{"formula": "2H-AlN", "case": "nearest-neighbor Vac_{N}–S_{N} pair, charge -2, atom: Al with 2 N at 2.07 to 2.11 Å, 1 S at 2.34 Å and 3 Al at 2.38 to 2.66 Å, 1.4 Å from the defect", "xc": "r²SCAN", "remark": "leaves out electrons in basins with no nucleus", "Bader charge of Al (ground state) [e]": 1.93, "change in the Bader charge of Al (from the perfect crystal) [e]": -0.47}